At the DFT (r2SCAN) level, intermetallic YbPd₂Pt (space group P4/mmm) (-0.8% (001) biaxial strain) shows an E(ε) − E(0) of 1.356 meV/atom and an average in-plane stress (tensile positive) of -1.481 GPa. According to DFT (PBEsol), Pb₃CdTe₄ (lead cadmium telluride) (space group R3̄m) (-2.4% (0001) biaxial strain) has an E(ε) − E(0) of 7.413 meV/atom and an average in-plane stress (tensile positive) of -1.596 GPa. At the DFT (r2SCAN) level, intermetallic CoRh₃Cu₄Al₈ (space group Imm2) (+1.5% biaxial strain in (001), no Poisson relaxation) (remark: doubtful) shows an E(ε) − E(0) of 7.306 meV/atom. At the PET-OMat-S (machine-learned potential) level, MnFe4Pd2Ni (space group P4/mmm) (+1.2% uniaxial strain along [100]) shows an E(ε) − E(0) of 1.546 meV/atom and an axial stress under uniaxial loading (tensile positive) of 3.233 GPa.